Relaxed structures from a DFT study of N on Si's site near the interface of SiO2 on Si(001)

They can include metastable forms and reference structures, such as a clean host or a free molecule. Learned potentials proposed many of the starting structures, and made any amorphous part.

A periodic cell (H6NO86Si165, net moment 1 μB), relaxed in r2SCAN:
258
Lattice="12.1738 0 0 0 12.1738 0 -0.3008 0.1299 29.8115" pbc="T T T"
Si 9.298 11.242 0.109
O 3.781 1.354 0.168
Si 2.627 8.836 0.411
O 10.225 9.94 0.378
Si 2.242 0.852 0.509
Si 11.861 7.666 0.522
Si 5.197 2.066 0.606
Si 7.019 10.729 0.603
Si 11.865 3.831 0.679
Si 9.555 3.12 0.846
N 4.03 5.435 0.847
Si 8.231 7.102 0.825
O 7.458 5.647 0.904
O 9.957 0.121 1.14
Si 3.534 6.982 1.688
Si 2.361 10.898 1.681
Si 4.578 3.985 1.823
Si 10.86 9.369 1.814
Si 6.04 0.237 1.923
Si 1.06 2.362 1.921
Si 12.029 5.826 1.896
Si 7.164 8.783 1.943
Si 8.286 4.678 1.995
Si 9.67 1.304 2.247
Si 5.31 7.861 3.112
Si 0.467 10.39 3.081
Si 4.157 11.566 3.134
Si 2.861 3.139 3.229
Si 10.117 5.543 3.249
Si 1.706 6.579 3.192
Si 6.438 4.24 3.329
Si 9.027 9.155 3.331
Si 7.766 0.691 3.434
Si 11.554 1.774 3.47
Si 3.507 1.226 4.522
Si 1.079 8.519 4.463
Si 4.718 9.713 4.514
Si 10.807 3.7 4.643
Si 5.973 6.138 4.615
Si 7.088 2.474 4.749
Si 2.294 4.88 4.684
Si 9.588 7.322 4.682
Si 8.419 10.982 4.688
Si 12.094 12.07 4.689
Si 11.47 7.939 5.949
Si 2.891 9.126 5.899
Si 1.741 0.597 5.979
Si 5.266 1.799 6.016
Si 8.985 3.082 6.017
Si 0.455 4.288 6.019
Si 4.146 5.503 5.99
Si 7.773 6.708 6.03
Si 6.544 10.309 5.952
Si 10.237 11.563 6.047
Si 1.086 2.436 7.338
Si 3.52 7.332 7.333
Si 2.33 10.94 7.328
Si 5.929 12.14 7.339
Si 9.615 1.242 7.361
Si 4.726 3.661 7.358
Si 8.388 4.887 7.395
Si 12.053 6.125 7.358
Si 7.164 8.529 7.379
Si 10.839 9.725 7.375
Si 7.774 0.608 8.693
Si 11.44 1.852 8.722
Si 2.904 3.061 8.714
Si 6.554 4.253 8.737
Si 10.231 5.506 8.73
Si 1.709 6.711 8.717
Si 5.342 7.913 8.736
Si 9.005 9.12 8.742
Si 0.496 10.368 8.712
Si 4.126 11.539 8.725
Si 3.519 1.224 10.066
Si 7.188 2.429 10.086
Si 10.858 3.681 10.097
Si 2.326 4.883 10.091
Si 5.943 6.073 10.114
Si 9.597 7.288 10.12
Si 1.087 8.533 10.071
Si 4.745 9.737 10.099
Si 8.399 10.975 10.074
Si 12.055 12.204 10.08
Si 5.35 1.821 11.43
Si 11.443 7.91 11.444
Si 2.909 9.117 11.432
Si 6.575 10.372 11.444
Si 10.224 11.602 11.437
Si 1.701 0.64 11.459
Si 9.019 3.078 11.45
Si 0.528 4.262 11.466
Si 4.127 5.473 11.505
Si 7.773 6.66 11.494
Si 9.648 1.274 12.811
Si 4.771 3.616 12.839
Si -0.071 6.087 12.807
Si 3.495 7.328 12.846
Si 7.154 8.528 12.783
Si 10.801 9.75 12.765
Si 2.296 10.946 12.76
Si 5.96 12.2 12.818
Si 1.149 2.462 12.883
Si 8.404 4.844 12.908
Si 8.96 9.176 14.12
Si 0.472 10.308 14.095
Si 4.106 11.53 14.132
Si 7.796 0.726 14.154
Si 11.462 1.879 14.214
Si 10.315 5.494 14.185
Si 1.705 6.677 14.249
Si 5.337 7.96 14.164
Si 3.019 2.985 14.283
Si 6.539 4.21 14.28
Si 9.691 7.384 15.45
Si 8.338 11.046 15.438
Si -0.12 12.135 15.438
Si 5.941 6.152 15.501
Si 3.566 1.078 15.639
Si 10.89 3.696 15.639
Si 2.483 4.871 15.599
Si 1.03 8.526 15.567
Si 4.739 9.76 15.558
Si 7.123 2.375 15.748
Si 7.909 6.584 16.667
Si 10.25 11.413 16.728
Si 1.761 0.075 16.835
Si 6.408 10.909 16.784
Si 8.857 3.544 16.9
Si 0.662 4.302 16.92
Si 11.234 8.441 16.903
Si 2.808 9.315 16.852
Si 5.517 1.037 17.016
Si 4.278 5.547 17.04
O 8.253 5.053 17.139
O 10.7 9.932 17.268
O 2.299 10.787 17.349
O 0.398 5.76 17.599
H 4.777 4.31 17.713
H 9.999 0.126 17.896
O 7.811 7.607 17.938
O 1.283 0.744 18.242
O 1.026 3.324 18.179
O 3.046 8.38 18.198
O 6.841 10.139 18.183
O 9.191 3.108 18.447
O 11.368 7.831 18.416
Si 4.12 7.259 18.712
Si 11.716 6.322 18.848
Si 6.995 8.665 18.841
O 10.358 5.468 18.967
O 5.508 8.051 19.012
Si 1.59 2.094 19.059
Si 4.615 1.375 19.236
O 3.201 2.217 19.253
Si 9.655 4.16 19.601
O 4.333 12.061 19.861
O 5.632 2.171 20.225
O 0.424 6.257 20.186
O 3.708 6.676 20.206
O 7.806 8.837 20.227
O 0.799 2.005 20.47
O 10.761 3.43 20.487
O 8.411 4.677 20.468
H 2.145 11.079 20.701
O 6.065 5.724 20.838
O 8.029 1.517 21.085
H 2.411 7.962 21.078
O 8.703 11.185 21.116
Si 3.485 11.461 21.134
O 10.611 0.897 21.163
Si 11.546 2.231 21.197
Si 6.579 2.064 21.535
Si 4.72 6.365 21.468
Si 8.135 9.729 21.538
Si 7.284 4.955 21.566
Si 9.123 0.468 21.655
Si 0.558 6.915 21.655
O 1.687 8.067 21.705
O 4.244 10.174 21.757
O 11.313 7.577 22.033
O 6.762 3.543 22.168
O 5.083 7.747 22.205
O 3.393 0.444 22.271
O 6.764 9.838 22.381
O 4.103 5.305 22.523
O 9.263 9.081 22.476
Si 5.266 9.292 22.63
O 5.915 1.1 22.666
O 11.782 2.727 22.719
O 0.875 5.7 22.679
O 7.771 5.889 22.8
O 9.969 4.65 23.229
Si 10.438 8.26 23.19
O 9.044 0.542 23.274
Si 4.408 1.187 23.282
O 4.014 2.747 23.31
Si 3.931 4.279 23.772
Si 11.001 3.576 23.856
Si 8.956 5.727 23.895
O 9.743 7.117 24.119
O 11.408 9.163 24.134
Si 1.112 5.334 24.23
O 4.987 9.4 24.228
O 11.363 0.332 24.41
O 2.47 4.501 24.41
Si 9.889 0.977 24.574
O 4.331 0.477 24.745
O 10.087 2.573 24.73
O -0.095 4.381 24.755
O 4.991 4.526 24.982
O 1.771 12.083 24.952
O 1.209 6.688 25.087
O 8.391 5.219 25.315
O 4.787 7.054 25.335
Si 5.473 8.514 25.497
O 7.107 8.493 25.557
Si 0.28 12.248 25.562
Si 11.268 9.445 25.735
Si 3.139 0.16 25.798
O 9.164 0.47 25.903
O 9.658 9.527 25.902
Si 4.955 5.66 26.145
O -0.181 10.823 26.222
O 0.355 1.405 26.528
Si 1.177 7.423 26.523
Si 8.172 9.307 26.483
O -0.239 8.225 26.583
O 2.346 8.545 26.561
O 7.518 10.768 26.729
O 2.946 1.458 26.762
Si 7.817 5.142 26.82
O 3.318 11.057 26.77
O 6.356 5.823 26.928
O 4.915 9.083 26.908
Si 8.285 12.132 27.134
O 7.545 3.606 27.217
O 3.802 5.335 27.239
Si 3.404 9.53 27.286
Si 1.578 1.977 27.475
O 7.2 1.058 27.589
O 1.774 3.594 27.703
O 1.408 6.272 27.669
O 8.852 5.896 27.822
O 8.396 8.512 27.864
Si 2.439 5.057 28.075
Si 7.255 2.49 28.339
O 9.264 11.823 28.386
Si 9.078 7.283 28.664
O 1.245 1.184 28.856
O 3.16 9.407 28.881
O 10.659 7.49 28.984
O 5.839 2.619 29.133
H -0.24 4.176 29.071
H 5.96 10.567 29.169
O 8.515 2.567 29.343
O 2.645 5.041 29.735
O 0.814 8.45 29.798

A periodic cell (H6NO86Si165, charge -2, net moment 1 μB), relaxed in r2SCAN:
258
Lattice="12.1738 0 0 0 12.1738 0 -0.3008 0.1299 29.8115" pbc="T T T"
O 1.052 8.325 0.033
O 6.221 6.092 0.122
Si 9.377 11.317 0.141
O 3.833 1.354 0.17
Si 2.264 0.969 0.46
Si 2.57 8.87 0.455
O 10.403 10.122 0.5
Si 5.185 2.192 0.57
Si 11.798 7.697 0.63
Si 11.922 3.951 0.685
Si 7.566 6.702 0.696
Si 7.115 10.732 0.685
Si 9.56 3.356 0.919
O 9.961 0.364 1.021
N 4.133 5.66 1.581
Si 2.386 10.998 1.676
Si 6.099 0.331 1.904
Si 1.149 2.497 1.888
Si 4.715 4.12 1.873
Si 3.656 7.221 1.911
Si 7.275 8.706 1.94
Si 10.948 9.463 1.919
Si -0.019 5.889 1.984
Si 8.485 5.059 2.09
Si 9.703 1.46 2.22
Si 0.559 10.471 3.148
Si 4.214 11.665 3.129
Si 2.957 3.226 3.24
Si 6.611 4.358 3.308
Si 1.781 6.701 3.298
Si 5.41 8.104 3.257
Si 7.832 0.768 3.425
Si 11.636 1.847 3.431
Si 10.322 5.585 3.417
Si 9.09 9.168 3.353
Si 3.577 1.317 4.53
Si 6.036 6.234 4.616
Si 1.148 8.619 4.553
Si 4.802 9.901 4.612
Si 7.22 2.587 4.735
Si 10.938 3.72 4.715
Si 2.39 4.954 4.715
Si 8.48 11.04 4.671
Si -0.012 12.169 4.705
Si 9.695 7.392 4.759
Si 1.817 0.679 5.997
Si 5.371 1.904 5.995
Si 4.239 5.585 6.014
Si 7.834 6.779 6.048
Si 11.55 8.032 6.03
Si 2.976 9.227 5.955
Si 6.633 10.438 6.013
Si 10.298 11.63 6.045
Si 9.083 3.137 6.057
Si 0.569 4.348 6.069
Si 6.016 0.092 7.37
Si 9.691 1.297 7.391
Si 1.178 2.498 7.382
Si 4.808 3.735 7.368
Si 8.463 4.956 7.411
Si -0.041 6.188 7.394
Si 3.597 7.408 7.358
Si 7.234 8.609 7.395
Si 10.902 9.82 7.42
Si 2.39 11.029 7.366
Si 7.85 0.692 8.733
Si 11.517 1.908 8.745
Si 2.997 3.123 8.741
Si 1.788 6.779 8.742
Si 0.562 10.449 8.75
Si 4.204 11.626 8.739
Si 6.629 4.319 8.753
Si 10.3 5.569 8.75
Si 5.417 7.985 8.756
Si 9.065 9.193 8.769
Si -0.056 0.098 10.117
Si 3.592 1.289 10.095
Si 7.256 2.506 10.117
Si 10.921 3.739 10.112
Si 2.399 4.945 10.108
Si 6.01 6.138 10.128
Si 9.659 7.35 10.134
Si 1.149 8.597 10.088
Si 4.809 9.81 10.108
Si 8.451 11.042 10.099
Si 2.974 9.176 11.441
Si 1.769 0.699 11.481
Si 5.418 1.88 11.455
Si 9.084 3.142 11.473
Si 0.594 4.318 11.475
Si 4.194 5.532 11.521
Si 7.836 6.718 11.509
Si 11.503 7.965 11.454
Si 6.629 10.432 11.465
Si 10.278 11.66 11.456
Si 6.013 0.08 12.84
Si 9.693 1.327 12.825
Si -0.015 6.139 12.814
Si 7.205 8.582 12.796
Si 10.848 9.797 12.771
Si 2.351 10.995 12.77
Si 1.207 2.517 12.893
Si 4.825 3.671 12.856
Si 8.462 4.901 12.926
Si 3.55 7.381 12.857
Si 9.009 9.224 14.13
Si 0.519 10.345 14.091
Si 4.154 11.577 14.144
Si 7.847 0.77 14.176
Si 11.514 1.924 14.209
Si 10.374 5.543 14.195
Si 5.39 8.004 14.177
Si 3.069 3.036 14.295
Si 6.594 4.253 14.291
Si 1.756 6.723 14.258
Si -0.086 12.171 15.417
Si 5.984 6.188 15.508
Si 9.732 7.428 15.455
Si 8.384 11.086 15.456
Si 3.601 1.122 15.644
Si 10.936 3.728 15.634
Si 2.514 4.91 15.612
Si 1.067 8.568 15.571
Si 4.783 9.801 15.567
Si 7.161 2.414 15.763
Si 7.952 6.613 16.669
Si 10.301 11.457 16.734
Si 1.779 0.115 16.814
Si 2.842 9.365 16.846
Si 6.452 10.939 16.796
Si 8.906 3.575 16.891
Si 0.69 4.326 16.932
Si 11.269 8.48 16.907
Si 5.548 1.059 17.018
Si 4.311 5.585 17.036
O 8.313 5.087 17.146
O 10.76 9.98 17.281
O 2.336 10.838 17.346
O 0.384 5.784 17.59
H 4.804 4.355 17.727
H 10.064 0.175 17.901
O 7.843 7.636 17.938
O 1.231 0.771 18.203
O 1.053 3.363 18.206
O 3.068 8.427 18.191
O 6.881 10.164 18.195
O 9.263 3.121 18.427
O 11.372 7.857 18.416
Si 4.134 7.294 18.693
Si 7.016 8.682 18.842
Si 11.727 6.35 18.853
O 10.376 5.494 19.024
O 5.526 8.077 18.991
Si 1.569 2.09 19.058
Si 4.601 1.322 19.219
O 3.182 2.154 19.247
Si 9.673 4.163 19.61
O 4.348 11.985 19.806
O 5.591 2.133 20.212
O 0.477 6.305 20.158
O 3.705 6.696 20.168
O 7.807 8.817 20.238
O 8.38 4.629 20.427
O 0.768 1.977 20.459
O 10.761 3.429 20.513
H 2.169 10.945 20.579
O 6.035 5.667 20.791
O 7.969 1.435 21.032
O 10.565 0.875 21.126
H 2.424 7.959 21.121
Si 3.481 11.363 21.064
Si 11.518 2.195 21.2
O 8.714 11.126 21.161
Si 4.694 6.318 21.43
Si 6.536 1.999 21.519
Si 7.249 4.896 21.529
Si 9.088 0.44 21.649
Si 0.546 6.932 21.649
Si 8.111 9.683 21.573
O 4.227 10.098 21.746
O 1.705 8.052 21.754
O 11.297 7.626 21.952
O 6.738 3.481 22.134
O 3.332 0.37 22.161
O 5.076 7.677 22.2
O 4.024 5.223 22.401
O 6.724 9.801 22.381
O 9.192 8.991 22.525
O 5.855 1.024 22.628
O 11.755 2.633 22.734
O 0.767 5.691 22.651
Si 5.239 9.222 22.65
O 7.737 5.831 22.753
Si 4.326 1.101 23.208
O 3.939 2.659 23.192
O 9.834 4.442 23.219
Si 10.4 8.164 23.175
O 8.98 0.586 23.254
Si 3.851 4.195 23.659
Si 10.955 3.473 23.873
Si 8.899 5.603 23.866
O 9.774 6.942 24.03
O 2.374 4.395 24.247
Si 1.047 5.286 24.192
O 11.327 9.025 24.18
O 4.971 9.316 24.243
O 11.235 12.251 24.379
O 4.206 0.349 24.639
Si 9.843 0.869 24.591
O -0.186 4.371 24.712
O 10.153 2.437 24.805
O 4.936 4.455 24.823
O 1.653 11.863 24.857
O 1.199 6.62 25.058
O 8.303 5.178 25.282
O 4.718 6.961 25.276
Si 5.4 8.402 25.531
Si 0.176 11.989 25.519
O 7.03 8.412 25.667
Si 3.019 12.166 25.699
Si 11.16 9.231 25.794
O 9.053 0.378 25.878
O 9.556 9.332 25.982
Si 4.816 5.528 26.058
O -0.257 10.598 26.241
O 0.211 1.104 26.503
O 2.811 1.285 26.64
Si 1.095 7.242 26.558
O 11.817 7.998 26.613
O 2.221 8.41 26.636
Si 8.074 9.226 26.622
O 3.235 10.9 26.667
Si 7.721 5.108 26.795
O 7.472 10.724 26.806
O 6.213 5.664 26.852
O 4.804 8.948 26.928
O 3.569 5.144 26.97
O 1.446 3.445 27.144
O 7.577 3.546 27.163
Si 8.276 12.076 27.195
Si 1.433 1.848 27.318
Si 3.297 9.411 27.297
O 1.271 6.064 27.637
O 7.291 1.046 27.746
O 8.73 5.935 27.76
Si 2.25 4.715 27.909
O 8.258 8.519 28.05
Si 7.282 2.541 28.385
O 9.331 11.74 28.37
O 1.245 1.23 28.814
Si 8.831 7.196 28.829
O 3.068 9.416 28.893
O 5.826 2.665 29.083
H -0.246 4.316 29.069
H 6.068 10.595 29.236
O 10.402 7.462 29.258
O 8.481 2.813 29.427
O 2.529 4.289 29.373

A periodic cell (H6NO86Si165, charge -1, net moment 2 μB), relaxed in r2SCAN:
258
Lattice="12.1738 0 0 0 12.1738 0 -0.3008 0.1299 29.8115" pbc="T T T"
O 1.066 8.291 0.034
Si 9.357 11.317 0.138
O 3.766 1.352 0.201
Si 2.219 0.864 0.515
Si 2.58 8.842 0.469
O 10.375 10.113 0.492
Si 5.166 2.171 0.561
Si 7.504 6.743 0.627
Si 11.797 7.689 0.63
Si 11.848 3.92 0.712
Si 7.088 10.751 0.667
Si 9.492 3.336 0.905
O 9.938 0.355 1.033
Si 3.974 4.2 1.042
N 4.325 5.685 1.679
Si 2.37 10.94 1.714
Si 6.061 0.331 1.916
Si 1.012 2.391 1.906
Si 3.668 7.22 1.945
Si 7.244 8.719 1.924
Si 10.926 9.456 1.911
Si 8.403 5.07 2.02
Si 12.118 5.878 1.991
Si 9.637 1.448 2.224
Si 2.846 3.27 3.087
Si 4.185 11.665 3.137
Si 0.519 10.462 3.158
Si 1.754 6.718 3.295
Si 5.398 8.128 3.271
Si 9.063 9.163 3.34
Si 7.784 0.764 3.438
Si 6.646 4.372 3.368
Si 10.251 5.583 3.386
Si 11.531 1.823 3.471
Si 3.55 1.38 4.444
Si 5.992 6.24 4.615
Si 1.113 8.619 4.559
Si 4.778 9.912 4.629
Si 10.883 3.733 4.71
Si 2.361 4.946 4.665
Si 9.652 7.386 4.748
Si 8.453 11.031 4.667
Si -0.046 12.157 4.718
Si 7.204 2.582 4.763
Si 1.805 0.711 5.956
Si 5.326 1.915 5.974
Si 0.542 4.349 6.039
Si 4.195 5.574 5.996
Si 7.801 6.771 6.049
Si 11.512 8.021 6.024
Si 2.945 9.23 5.955
Si 6.612 10.439 6.021
Si 9.063 3.133 6.082
Si 10.266 11.619 6.053
Si 3.566 7.402 7.347
Si 2.37 11.052 7.342
Si 5.983 0.101 7.357
Si 9.673 1.288 7.402
Si 1.15 2.505 7.364
Si 4.778 3.737 7.362
Si 8.434 4.956 7.419
Si -0.063 6.181 7.382
Si 7.209 8.605 7.398
Si 10.872 9.808 7.42
Si 7.82 0.694 8.729
Si 11.502 1.904 8.744
Si 2.967 3.125 8.732
Si 10.282 5.564 8.748
Si 1.762 6.777 8.736
Si 5.388 7.977 8.749
Si 0.542 10.456 8.733
Si 4.179 11.628 8.732
Si 6.599 4.317 8.754
Si 9.04 9.187 8.773
Si -0.072 0.095 10.115
Si 3.568 1.29 10.09
Si 7.233 2.505 10.117
Si 10.904 3.735 10.111
Si 2.376 4.944 10.106
Si 5.987 6.136 10.128
Si 9.643 7.345 10.134
Si 1.131 8.603 10.076
Si 4.785 9.807 10.1
Si 8.428 11.042 10.095
Si 11.488 7.967 11.449
Si 2.955 9.175 11.437
Si 1.753 0.695 11.481
Si 5.397 1.877 11.453
Si 9.066 3.138 11.472
Si 0.575 4.315 11.475
Si 4.173 5.529 11.52
Si 7.819 6.712 11.507
Si 6.609 10.427 11.46
Si 10.258 11.658 11.452
Si 5.996 0.075 12.836
Si 9.679 1.324 12.825
Si -0.029 6.14 12.811
Si 7.191 8.579 12.793
Si 10.834 9.797 12.769
Si 2.338 10.992 12.773
Si 1.192 2.514 12.895
Si 4.809 3.669 12.855
Si 8.447 4.897 12.926
Si 3.535 7.38 12.855
Si 8.997 9.219 14.13
Si 0.506 10.342 14.094
Si 4.144 11.571 14.146
Si 7.833 0.764 14.174
Si 11.501 1.92 14.212
Si 10.362 5.542 14.194
Si 5.378 8 14.174
Si 3.057 3.031 14.296
Si 6.581 4.248 14.291
Si 1.742 6.721 14.257
Si -0.095 12.167 15.424
Si 5.977 6.186 15.507
Si 9.725 7.425 15.458
Si 8.376 11.081 15.456
Si 3.595 1.117 15.647
Si 10.928 3.729 15.636
Si 2.507 4.909 15.61
Si 1.058 8.564 15.575
Si 4.777 9.796 15.568
Si 7.152 2.409 15.762
Si 7.945 6.609 16.672
Si 10.292 11.449 16.739
Si 1.777 0.107 16.817
Si 2.839 9.356 16.848
Si 6.447 10.93 16.801
Si 8.898 3.571 16.893
Si 0.688 4.324 16.933
Si 11.264 8.473 16.916
Si 5.544 1.052 17.021
Si 4.306 5.581 17.036
O 8.303 5.082 17.147
O 10.748 9.971 17.288
O 2.332 10.83 17.346
O 0.393 5.778 17.606
H 4.798 4.348 17.722
H 10.051 0.166 17.905
O 7.842 7.627 17.945
O 1.243 0.762 18.211
O 1.056 3.352 18.198
O 3.07 8.421 18.196
O 6.88 10.156 18.201
O 9.253 3.116 18.429
O 11.376 7.85 18.426
Si 4.138 7.289 18.697
Si 11.728 6.342 18.864
Si 7.019 8.675 18.851
O 10.375 5.486 19.025
O 5.529 8.069 19.007
Si 1.579 2.086 19.055
Si 4.607 1.324 19.226
O 3.191 2.159 19.253
Si 9.673 4.155 19.61
O 4.349 11.992 19.825
O 5.601 2.13 20.223
O 0.466 6.286 20.181
O 3.711 6.691 20.176
O 7.814 8.807 20.248
O 8.388 4.624 20.441
O 0.781 1.977 20.459
O 10.762 3.418 20.513
H 2.174 10.947 20.613
O 6.044 5.669 20.81
O 10.581 0.867 21.131
O 7.988 1.448 21.051
H 2.428 7.949 21.108
O 8.707 11.129 21.143
Si 3.492 11.365 21.084
Si 11.53 2.19 21.194
Si 4.7 6.319 21.436
Si 6.549 2.002 21.528
Si 7.26 4.894 21.541
Si 9.1 0.432 21.644
Si 8.127 9.682 21.575
Si 0.558 6.926 21.663
O 1.722 8.04 21.756
O 4.248 10.099 21.755
O 11.315 7.624 21.98
O 3.35 0.36 22.198
O 6.742 3.484 22.15
O 5.081 7.672 22.218
O 4.028 5.226 22.417
O 6.747 9.784 22.401
O 9.231 9.027 22.533
O 5.874 1.029 22.645
O 11.776 2.632 22.729
O 0.791 5.702 22.692
Si 5.255 9.219 22.656
O 7.757 5.823 22.77
Si 4.349 1.101 23.229
O 3.951 2.659 23.219
O 9.898 4.481 23.214
Si 10.422 8.183 23.193
O 9.005 0.547 23.255
Si 3.872 4.197 23.668
Si 10.98 3.471 23.866
Si 8.935 5.613 23.866
O 9.776 6.972 24.052
Si 1.069 5.273 24.22
O 11.369 9.021 24.207
O 2.41 4.404 24.302
O 4.979 9.317 24.252
O 11.278 0.109 24.392
Si 9.862 0.869 24.58
O 4.239 0.368 24.675
O -0.144 4.33 24.738
O 10.144 2.445 24.781
O 4.963 4.46 24.834
O 1.687 11.888 24.897
O 1.215 6.58 25.133
O 8.369 5.152 25.288
O 4.712 6.972 25.315
Si 5.422 8.414 25.537
Si 0.204 12.018 25.538
O 7.054 8.401 25.649
Si 3.058 12.176 25.731
Si 11.199 9.245 25.816
O 9.093 0.371 25.879
O 9.595 9.327 25.995
Si 4.885 5.536 26.055
O -0.233 10.625 26.26
O 0.249 1.155 26.515
Si 1.138 7.262 26.597
Si 8.1 9.212 26.604
O 2.849 1.292 26.692
O 11.87 8.023 26.659
O 2.278 8.407 26.659
O 3.261 10.913 26.706
Si 7.774 5.09 26.79
O 6.279 5.684 26.831
O 7.495 10.707 26.784
O 4.848 8.969 26.942
O 3.68 5.107 27.044
O 7.568 3.533 27.155
Si 8.288 12.063 27.174
Si 3.343 9.422 27.326
Si 1.472 1.802 27.394
O 1.567 3.425 27.413
O 7.274 1.023 27.694
O 1.372 6.084 27.71
O 8.773 5.899 27.777
Si 2.352 4.773 27.924
O 8.272 8.496 28.028
Si 7.265 2.503 28.353
O 9.323 11.751 28.373
O 1.227 1.129 28.85
Si 8.844 7.186 28.821
O 3.092 9.406 28.919
O 5.803 2.605 29.055
H -0.236 4.285 29.111
O 10.413 7.453 29.249
H 6.041 10.621 29.217
O 8.45 2.763 29.412
O 2.733 4.493 29.475
O 5.872 6.381 29.732
